Ti₅Si₂C₃ (R-3m, #166), dilute H solute by r²SCAN → enthalpy of solution of H substituting for C 0.85 eV, solution energy of H on the C site at saturation 1.57 eV, volume change per H atom substituting for C -0.8 Å^3
TaV₂C (Cmcm, #63), dilute H solute by r²SCAN → enthalpy of solution of H substituting for C 1.42 eV, solution energy of H on the C site at saturation 2.10 eV, volume change per H atom substituting for C 1.8 Å^3
Y₄C₅ (Pbam, #55), dilute H solute by r²SCAN → enthalpy of solution of H substituting for C 0.11 eV, solution energy of H on the C site at saturation 1.21 eV, volume change per H atom substituting for C -3.7 Å^3
Ti₂NbC₃ (Pnma, #62), dilute H solute by r²SCAN → enthalpy of solution of H substituting for C -0.78 eV, solution energy of H on the C site at saturation -0.33 eV, volume change per H atom substituting for C 0.8 Å^3
Ti₅VC₄ (C2/m, #12), dilute H solute by r²SCAN → enthalpy of solution of H substituting for C -1.41 eV, solution energy of H on the C site at saturation -0.51 eV, volume change per H atom substituting for C -1.3 Å^3
HfNb₃C₄ (Pm-3m, #221), dilute H solute by r²SCAN → enthalpy of solution of H substituting for C -0.17 eV, solution energy of H on the C site at saturation 0.16 eV, volume change per H atom substituting for C 0.2 Å^3